{"formula": "AuY", "sg": "Cmcm, no. 63", "xc": "DFT-r2SCAN", "imaginary dielectric function ε2 (interband only) at 3 eV": 4.6, "imaginary dielectric function ε2 (interband only) at 5 eV": 6.7}
{"formula": "AsGeNiO6", "sg": "P-31c, no. 163", "xc": "r²SCAN+U", "resistivity–mean free path product along the worst axis [×10⁻¹⁶ Ω m²]": 70.0, "degree of spin polarization of the current [%]": -100}
{"formula": "FeGa2Nb6", "sg": "P-62m, no. 189", "xc": "DFT-r2SCAN", "color coordinate L*": 79, "color coordinate a*": 1, "color parameter b*": 2, "C*": 2}
{"formula": "CuPZr4", "sg": "P4/mcc, no. 124", "xc": "DFT-r2SCAN", "average QTAIM atomic volume of Zr [Å3]": 18.4, "average QTAIM atomic volume of Cu [Å3]": 19.3, "average QTAIM atomic volume of P [Å3]": 20.1}
{"formula": "CaCu3Mg2", "sg": "P63/mmc, no. 194", "xc": "DFT-r2SCAN", "color coordinate L*": 87, "color coordinate a*": 7, "color parameter b*": 7, "C*": 10}
{"formula": "CoF6Sr2", "sg": "P21/c, no. 14", "xc": "r²SCAN+U", "C44 [GPa]": 31.7, "C55 [GPa]": 23.3, "C66 [GPa]": 33.2, "C15 [GPa]": 1.6, "C25 [GPa]": -0.9, "C35 [GPa]": 9.0}
{"formula": "As2Ni2Yb", "sg": "I4/mmm, no. 139", "xc": "DFT-r2SCAN", "density of states at the Fermi energy including spin-orbit interaction [per eV per atom]": 0.81}
{"formula": "Zr5GaSn3", "sg": "P63/mcm", "xc": "DFT-r2SCAN", "calculated band-gap energy (incl. SOC) [eV]": 0.00}